Calculated properties

Formula & Symmetry & Theory & Result & experimental value \\
\hline
trigonal Ag1 Ga2 Pt2 & P-3m1 & HSE06 hybrid DFT & lowest optical phonon at the zone centre (negative if imaginary) 70.21 cm⁻¹ & - \\
tetragonal Ga2 Ge1 S1 & I-42d & PET-MAD-S 1.6 (machine-learned potential) & lowest optical phonon at the zone centre (negative if imaginary) 68.18 cm⁻¹; mean lattice thermal conductivity at 300 K 7.136 W/(m K); lattice thermal conductivity across the c axis at 300 K 7.212 W/(m K); lattice thermal conductivity along the c axis at 300 K 6.985 W/(m K); mean lattice thermal conductivity at 300 K with a single isotope of each element 7.240 W/(m K) & - \\
m-lanthanum niobate & - & DFT (PBEsol) & lowest optical phonon at the zone centre (negative if imaginary) 111.3 cm⁻¹; mean electronic relative permittivity 4.926; long-wavelength refractive index (mean over directions) 2.220 & refractive index = 2.094 (fergusonite, single crystal, middle principal value) \\
monoclinic In3 N6 Sc2 Y1 & C2/m & PET-OMAD-S (machine-learned potential) & lowest optical phonon at the zone centre (negative if imaginary) 104.9 cm⁻¹; mean lattice thermal conductivity at 300 K 7.033 W/(m K); mean lattice thermal conductivity at 300 K with a single isotope of each element 7.036 W/(m K) & - \\